rhombohedral BaPdH6 (R-3m, #166) by HSE -> density 4.334 g/cm³, mean nearest-neighbour distance 1.768 Å, unit cell dimension a 5.103 Å, unit cell dimension c 12.73 Å, average of the 12 shortest interatomic distances from the Ba site 2.831 Å
tetragonal ScOBr (P4/nmm, #129) by r²SCAN -> density 4.159 g/cm³, mean nearest-neighbour distance 2.399 Å, unit cell dimension a 3.609 Å, average of the 4 shortest interatomic distances from the Sc site 2.076 Å
orthorhombic Zn3CdO4 (Pmmm, #47) by HSE -> density 7.270 g/cm³, mean nearest-neighbour distance 2.142 Å, unit cell dimension a 3.081 Å, b lattice parameter 4.431 Å, unit cell dimension c 6.233 Å, average of the 6 shortest interatomic distances from the Zn site 2.178 Å
monoclinic Ge3Se2Te (C2/c, #15) by r²SCAN -> density 5.840 g/cm³, mean nearest-neighbour distance 2.771 Å, unit cell dimension a 6.999 Å, b lattice parameter 12.32 Å, unit cell dimension c 7.048 Å, β (conventional cell) 109.6 deg
CdN6 (C2) by r²SCAN -> density 3.255 g/cm³, mean nearest-neighbour distance 1.315 Å, β (conventional cell) 102.6 deg, smallest first-neighbour distance of cadmium 2.212 Å [lab value: CdN6 (orthorhombic, Pbca): density 3.24 g/cm³ (298 K)]
rhombohedral CsAuCl6 (R-3, #148) by r²SCAN -> density 3.839 g/cm³, mean nearest-neighbour distance 2.500 Å, unit cell dimension a 9.587 Å, unit cell dimension c 8.844 Å, average first-shell bond length around the Cl site 2.342 Å
Ti3Ru (Pm-3n) by r²SCAN -> density 6.487 g/cm³, mean nearest-neighbour distance 2.576 Å, unit cell dimension a 5.003 Å, average of the 14 shortest interatomic distances from the Ti site 2.907 Å
rhombohedral GaAlSb2 (R3m, #160) by r²SCAN -> density 4.833 g/cm³, mean nearest-neighbour distance 2.664 Å, unit cell dimension a 4.356 Å, unit cell dimension c 21.34 Å, average of the 4 shortest interatomic distances from the Sb site 2.667 Å
rhombohedral SrHgAsI (R-3m, #166) by r2SCAN+D3(BJ) -> density 6.248 g/cm³, mean nearest-neighbour distance 2.969 Å, unit cell dimension a 4.541 Å, average of the 4 shortest interatomic distances from the Hg site 2.768 Å
tetragonal Sb2Se (P4/nmm, #129) by r2SCAN+D3(BJ) -> density 6.341 g/cm³, mean nearest-neighbour distance 2.882 Å, unit cell dimension a 3.637 Å, unit cell dimension c 12.77 Å, average first-shell bond length around the Sb site 3.566 Å
orthorhombic SrPbHf2O6 (Imm2, #44) by HSE -> density 8.990 g/cm³, mean nearest-neighbour distance 2.170 Å, unit cell dimension a 5.810 Å, b lattice parameter 8.145 Å, unit cell dimension c 5.838 Å, average of the 12 shortest interatomic distances from the Sr site 2.912 Å
tetragonal ZnAl2SiN4 (I-42m, #121) by r²SCAN -> density 4.092 g/cm³, mean nearest-neighbour distance 1.821 Å, unit cell dimension a 4.408 Å, unit cell dimension c 8.498 Å, average of the 4 shortest interatomic distances from the Si site 1.750 Å
monoclinic SnPtS2TeSe (C2/m, #12) by r2SCAN+D3(BJ) -> density 6.703 g/cm³, mean nearest-neighbour distance 2.500 Å, unit cell dimension a 11.87 Å, b lattice parameter 7.553 Å, unit cell dimension c 8.520 Å, β (conventional cell) 130.7 deg
monoclinic Mg3TaNb2N6 (C2/m, #12) by r²SCAN -> density 6.957 g/cm³, mean nearest-neighbour distance 2.162 Å, unit cell dimension a 5.287 Å, b lattice parameter 9.155 Å, unit cell dimension c 5.458 Å, β (conventional cell) 108.8 deg
tetragonal MgLaPd2Ge (I-4m2, #119) by r²SCAN -> density 7.314 g/cm³, mean nearest-neighbour distance 2.728 Å, unit cell dimension a 4.262 Å, unit cell dimension c 11.22 Å, average of the 8 shortest interatomic distances from the Ge site 2.800 Å
cubic Cs2ZrI6 by HSE -> density 4.373 g/cm³, mean nearest-neighbour distance 3.164 Å, unit cell dimension a 11.93 Å, average of the 6 shortest interatomic distances from the Zr site 2.862 Å [lab value: a = 11.613 Å (K2PtCl6 type)]
AcLuO2Se (C2/m) by r²SCAN -> density 8.713 g/cm³, mean nearest-neighbour distance 2.442 Å, unit cell dimension a 15.72 Å, b lattice parameter 3.977 Å, unit cell dimension c 6.942 Å, β (conventional cell) 115.7 deg
PdNiSb (F-43m) by r²SCAN -> density 9.294 g/cm³, mean nearest-neighbour distance 2.553 Å, unit cell dimension a 5.897 Å, average of the 4 shortest interatomic distances from the Pd site 2.553 Å
TiIrCu4 (F-43m) by r²SCAN -> density 11.00 g/cm³, mean nearest-neighbour distance 2.497 Å, unit cell dimension a 6.684 Å, average of the 16 shortest interatomic distances from the Ir site 2.801 Å
monoclinic SnHf2SiO8 (C2/m, #12) by r²SCAN -> density 7.828 g/cm³, mean nearest-neighbour distance 1.905 Å, unit cell dimension a 9.224 Å, b lattice parameter 6.165 Å, unit cell dimension c 4.713 Å, β (conventional cell) 90.26 deg
Y6In3PN2 (C2/m) by r²SCAN -> density 5.691 g/cm³, mean nearest-neighbour distance 2.672 Å, unit cell dimension a 6.328 Å, b lattice parameter 10.97 Å, unit cell dimension c 8.159 Å, β (conventional cell) 105.1 deg
trigonal Cd3Zn3S5Se (P3m1, #156) by r²SCAN -> density 4.662 g/cm³, mean nearest-neighbour distance 2.406 Å, unit cell dimension a 4.003 Å, unit cell dimension c 19.83 Å, average of the 4 shortest interatomic distances from the Cd site 2.524 Å
HgSn2Se2Te (P3m1) by r²SCAN -> density 7.276 g/cm³, mean nearest-neighbour distance 2.987 Å, unit cell dimension a 4.305 Å, unit cell dimension c 10.29 Å, average of the 6 shortest interatomic distances from the Hg site 3.016 Å
Sn7Ge (Cm) by r²SCAN -> density 5.569 g/cm³, mean nearest-neighbour distance 2.755 Å, unit cell dimension a 16.95 Å, b lattice parameter 4.552 Å, unit cell dimension c 7.886 Å, β (conventional cell) 117.6 deg